Simulation summary

With r²SCAN, we obtain for Ra2ScTaO6 (Fm-3m) an energy of formation of -3.40 eV per atom.
Calculations on Fe2GeO5 (C2/c) with r2SCAN+U yield an energy of formation of -1.76 eV per atom.
Calculations on MoCsO2N (Pbcm) with r²SCAN yield an energy of formation of -1.67 eV per atom.
With r²SCAN, we obtain for LiMnSiO4 (Imma) an energy of formation of -2.48 eV per atom.
Calculations on La3Ni8 (P-4m2) with r²SCAN yield an energy of formation of -0.20 eV per atom.
Calculations on InAg2Sr2H4 (Immm) with r²SCAN yield an energy of formation of -0.31 eV per atom.
With r2SCAN+rVV10, we obtain for TaCuCs2Se4 (C2) an energy of formation of -1.16 eV per atom.
Calculations on RbAu (I41md) with PBE yield an energy of formation of -0.23 eV per atom.
Calculations on W3LiCsO9 (P-6m2) with r²SCAN yield an energy of formation of -2.34 eV per atom.
Calculations on Th2Mn12P7 (P-6) with r²SCAN yield an energy of formation of -0.71 eV per atom.
With r2SCAN+U, we obtain for CoPO4·H2O (C2/c) an energy of formation of -1.67 eV per atom.
Calculations on AuCuRb2Cl6 (I4/mmm) with r2SCAN+D3 yield an energy of formation of -1.34 eV per atom.
Calculations on MnNaCl3 (Pnma) with r²SCAN yield an energy of formation of -1.81 eV per atom. In the lab, MnNaCl3 (R-3) shows a formation enthalpy of -214.5 kcal/mol (298 K, solution calorimetry).
Calculations on sulvanite Cu3NbTe4 (P-43m) with r²SCAN yield an energy of formation of -0.36 eV per atom.
With HSE06, we obtain for perovskite CaCsF3 an energy of formation of -3.58 eV per atom.
With HSE06, we obtain for beta-Fe2O5P an energy of formation of -2.05 eV per atom.
With r2SCAN+rVV10, we obtain for TlRbSe (F-43m) an energy of formation of -0.76 eV per atom.
Calculations on ZnMgSe2 (I-42d) with r2SCANh yield an energy of formation of -1.19 eV per atom.
With r²SCAN, we obtain for TiNa2SbO5F (Pc) an energy of formation of -2.45 eV per atom.
Calculations on Ni5Ga3Sn2 (Cmcm) with r²SCAN yield an energy of formation of -0.30 eV per atom.
With r²SCAN, we obtain for Li3Sc5Pt4Si4 (P-43m) an energy of formation of -0.87 eV per atom.
Calculations on Na2TcO2 (C2/m) with r²SCAN yield an energy of formation of -1.36 eV per atom.
Calculations on elpasolite LuNaCs2F6 with r²SCAN yield an energy of formation of -3.59 eV per atom.
With r²SCAN, we obtain for AuBaRbO2 (Cmcm) an energy of formation of -1.70 eV per atom.